DFT results

Compound  Symmetry  Case  Theory  Remark  Electron affinity χ [eV]
tetragonal Rb2NiCl5(100) surface  I4mm  film thickness 17.6 Å  r²SCAN  -  6.07
monoclinic Ag3Zn2F8(110) surface  C2/m  film thickness 11.1 Å  HSE12s  -  8.39
rhombohedral ordered In0.2Ga0.8P0.8As0.2(11-20) surface  R3m  film thickness 7.9 Å  r²SCAN+rVV10  -  4.04
orthorhombic LiLa2O3H(010) surface  Immm  film thickness 7.5 Å  r²SCAN  -  1.25
Zr6PS9Te2  -  two-dimensional (2D) nanosheet, pair in the middle configuration  HSE  -  4.80
chromium(III) oxide (Cr2O3)  -  (010)-cut slab, ~8 Å thick, outermost Cr replaced by Al  MS-B86bl  -  3.46
GaSF  -  Sn substitutional on Ga in a sheet, on 1 of 12 sublattice sites  HISS  doubtful  5.66
tetragonal PdTl2Br2Cl4(100) surface  I4/mmm  film thickness 10.4 Å  mTASK  -  5.68